| Formula | Symmetry | System | Method | Near-Fermi-level density of states (DOS, window half-width ≈ 0.4 eV) [states/eV per atom] |
|---|---|---|---|---|
| CaC6 | P63/mmc | neutral Ca vacancy, 42-atom cell | r²SCAN | 0.197 |
| NiAuCu2Zn4 | No. 166 | neutral Au_{Ni} defect, cell size N_atoms = 32 | r²SCAN | 0.266 |